{"formula": "HfO₂", "sg": "Pca2₁", "case": "Al_Hf–Ti_Hf, charge 0, spin 1/2, about C1 symmetry, nucleus: Hf with 7 O at 2.02 to 2.26 Å, 2.23 Å from the atom with the most spin", "xc": "DD-PBE0 on HSE06 geometries", "remark": "a lower, rearranged state exists; the electron may be partly the host's own", "net spin on the atom (in its Voronoi cell) [electrons]": -0.007}